Q: What does r2SCAN+U give for CsFe3(SeO3)2F6 (P-3m1)?
A: The heat of formation is -1.99 eV atom⁻¹.

Task: estimate the r2SCAN+rVV10 result for Ba2MgP2 (Ibam).
Answer: heat of formation -1.21 eV atom⁻¹

Q: What does r2SCAN+rVV10 give for CuAuAl2Te4 (I-4)?
A: The heat of formation is -0.35 eV atom⁻¹.

In experiments on Cu(IO3)2 (phase not stated), the formation enthalpy is -0.447 eV/atom (298.15 K).
Task: estimate the r²SCAN result for Cu(IO3)2 (P2_1).
Answer: heat of formation -0.39 eV atom⁻¹

Task: estimate the r²SCAN result for double perovskite LiLa2NbO6.
Answer: heat of formation -3.32 eV atom⁻¹

Q: What does r²SCAN give for LaMo6S8 (R-3)?
A: The heat of formation is -1.12 eV atom⁻¹.

Q: What does r2SCAN+U give for CaFe3O(PO4)3 (P2_1/m)?
A: The heat of formation is -2.40 eV atom⁻¹.

Q: What does r²SCAN give for Pr3IrO7 (Cmcm)?
A: The heat of formation is -2.76 eV atom⁻¹.

Task: estimate the r²SCAN result for CoSnS (Pmn21).
Answer: heat of formation -0.31 eV atom⁻¹

Task: estimate the r²SCAN result for SmSF (P4/nmm).
Answer: heat of formation -3.38 eV atom⁻¹

Task: estimate the r²SCAN result for Ag2InBS4 (I-4).
Answer: heat of formation -0.45 eV atom⁻¹

Task: estimate the r2SCAN+U result for CoFeTa4O12 (Cmmm).
Answer: heat of formation -2.84 eV atom⁻¹